compound & space group & theory & remark & ΔH_f [eV per atom] \\
\hline
V18Cu2NiP3 & P3 & DFT (PBEsol) & - & -0.36 \\
La₂NiSn₄ & Amm2 & HSE06 hybrid DFT & doubtful: it includes the strain energy of another functional's geometry & -0.76 \\